Calculated properties

Compound	Case	Functional	Remark	Point-defect segregation energy from bulk NiAl (negative if exothermic) [eV]
diffusion of the pair of substitutional S and a vacancy on Ni sites along the coincidence interface of NiAl(110) with Ta-terminated WC-type TaN(0001)	matched at 13:20 surface cells, rotated by 16.1°, TaN strained by 1.5% and -0.6%	DFT (r2SCAN)	this method missed its lab check; an idealized interface	-2.61
diffusion of the pair of substitutional Mg and a vacancy on Ni sites along the Σ3 (112)[1-10] symmetric tilt grain boundary in CsCl-type NiAl	-	DFT-PBEsol	not checked against measurements; may depend on the cell's width	-0.63